First-principles data

## monoclinic mercurous tungstate (C2/c), temp. 300 K
r²SCAN+rVV10 results
size of cubic forces relative to harmonic forces in per cent for classical thermal motion: 15
100 × τ_4ph⁻¹/τ_total⁻¹ for heat-carrying modes: 17
coherence contribution to lattice thermal conductivity in percent: 7

## hexagonal calcium sulfate (P6_222), temp. 300 K
DFT-r2SCAN results
size of cubic forces relative to harmonic forces in per cent for classical thermal motion: 13
100 × τ_4ph⁻¹/τ_total⁻¹ for heat-carrying modes: 16
coherence contribution to lattice thermal conductivity in percent: 16